DFT results

r²SCAN+rVV10 gives anti-K2NiF4-type Ca4P2O a B0 of 68 GPa.